Simulation summary

r²SCAN gives ScBr2 [Fm-3m] a cell volume per atom of 26 Å^3/atom. PET-OMat-S+D3(BJ) (machine-learned potential) predicts that WSeTe [P-6m2] has a cell volume per atom of 22 Å^3/atom. r²SCAN gives WMoN [R3m] (under 1.5 GPa) a cell volume per atom of 12 Å^3/atom. GFN1-xTB (tight binding) predicts that Ga3AlN4 [Pm] has a cell volume per atom of 13 Å^3/atom.